DFT results

We ran r2SCAN+rVV10 on a surface Hf atom (bonded to 6 O, and to 2 O of the adsorbate; 3.1 Å below the adsorbate-free surface's top heavy atom) beside reacted tBuCOOH (split into C5H9O2 (on Hf) and H (on O)) on amorphous HfO2 with 6.7 OH per nm² (coverage 0.84 per nm²) (remark: one small patch, and a learned potential made the glass; other products may be lower) and found that its minimum bond distance r_min(Hf–O) is 2.06 Å, its Hf-O bond length (max) is 2.35 Å, its closest Hf–O contact distance to the adsorbate is 2.26 Å and its length of the longest hafnium–oxygen bond to the adsorbed species is 2.41 Å.